Calculated properties

Calculations on an ordered monolayer of the phosphonic acid C12H24F3O3P (R-PO(OH)2 → RPO3H* + ½ H2, R = 12,12,12-trifluorododecyl) on pristine NiAl(110) (4.33 molecules per square nanometre, with 1 in the computational cell) with r2SCAN+rVV10 on rev-vdW-DF2 geometries (remark: not checked against measurements) yield a ΔE<sub>rxn</sub> per molecule (vs uncoated surface + gas, negative if favourable) of -3.36 eV and a work function Φ of the uncoated substrate of 4.90 eV.